When Ba$_2$Rb$_2$Te$_3$ (#199) is calculated with an optimally tuned hybrid with spin-orbit coupling, the calculated electronic band gap is 3.44 eV. We ran PBEsol on lead fluoride (PbF$_2$) (#190) and found that its calculated electronic band gap is 3.79 eV. Measurements on PbF2 (CaF2 type, Fm-3m) find a band gap of 5.0 eV (approximate). We ran PBE on B$_4$IrNb$_4$ (#12) and found that its formation energy is -0.74 eV atom⁻¹. We ran r²SCANh on O$_6$Sr$_2$TaTl (#148) and found that its volume per atom is 13.9 Å^3/atom. We ran r2SCAN on LiOsMoO6 (P-421m) and found that its density ρ is 6.64 g/cm3 and its crystal binding energy relative to isolated atoms is 5.38 eV atom⁻¹. When LiBaF3 (Pm-3m) is calculated with AFQMC on cohesion (against r²SCAN), the AFQMC correction to the cohesive energy is -0.02 eV atom⁻¹. When CsCu3TiS4 (P-43m) is calculated with r²SCAN+rVV10, the formation energy is -0.76 eV atom⁻¹. When NiOs$_2$Ta (#40) is calculated with r2SCAN, the calculated electronic band gap is 0.00 eV. We ran r2SCAN on B$_3$Mn$_2$V (#15) and found that its formation energy is -0.56 eV atom⁻¹. When sodium chromite (NaCrO$_2$) (#82) (start: HSE06) is calculated with G₀W₀@HSE06, the HSE06+G0W0 band gap is 2.84 eV, the minimum spin-conserving direct band gap (HSE06+G0W0) is 3.17 eV, the CBM spin splitting ΔE$_{CBM}$ (G₀W₀/HSE06) is 0.39 eV and the valence band edge spin splitting (HSE06+G0W0) is 3.30 eV. We ran DD-r²SCANH with spin-orbit coupling on orthorhombic calcium hafnate (#62) and found that its calculated electronic band gap is 7.19 eV. We ran r2SCAN on Ga$_4$Pt$_3$Sn$_3$ (#229) and found that its calculated electronic band gap is 0.00 eV. We ran r2SCAN on LiNiO$_6$Si$_2$ (#15) and found that its volume per atom is 9.8 Å^3/atom. When FeK$_3$O$_9$Te$_2$ (#166) is calculated with r2SCAN, the largest atomic magnetic moment is 3.81 Bohr magnetons, the magnetization is 0.00 T and the magnetic energy difference ΔE = E$_{other}$ − E$_{FM}$ (lowest-energy other order) is -69 meV per magnetic atom. When Al$_3$MoO$_6$ (#155) is calculated with r²SCAN+U, the largest atomic magnetic moment is 1.58 Bohr magnetons, the magnetization is 0.00 T and the magnetic energy difference ΔE = E$_{other}$ − E$_{FM}$ (lowest-energy other order) is -869 meV per magnetic atom. When elpasolite CuF$_6$NaRb$_2$ is calculated with r2SCAN, the density ρ is 4.23 g/cm3, the E$_{compound}$ − E$_{competing}$ phases is -54 meV per atom and the crystal binding energy relative to isolated atoms is 3.77 eV atom⁻¹. We ran HSE06 on BaH$_6$Pt (#166) and found that its calculated minimum direct band gap is 4.09 eV. When Fe$_6$P$_2$Si (#189) is calculated with PBE, the volume per atom is 11.4 Å^3/atom. We ran r²SCAN+U on FeHfO$_6$Sr$_2$ (#120) and found that its formation energy is -2.97 eV atom⁻¹. We ran r²SCAN+rVV10 on CrCs$_5$H$_2$P$_2$ (#84) and found that its volume per atom is 35.6 Å^3/atom. We ran PBE on Heusler Ni2ZrGa (Fm-3m) and found that its G-modulus is 24.9 GPa and its E is 71 GPa. We ran r2SCAN on BaF$_3$Na (#221) and found that its density ρ is 4.87 g/cm3 and its crystal binding energy relative to isolated atoms is 4.73 eV atom⁻¹. When TlCu2Br3 (Cc) is calculated with r²SCAN+rVV10, the volume per atom is 26.1 Å^3/atom. We ran r²SCAN+rVV10 on BiCa$_3$I$_3$ (#221) and found that its net spin moment is 0.00 μB per atom.